Computed values

When BaTcO3 (Pm-3m) is calculated with HSE06, the V/N is 13.0 Å³/atom.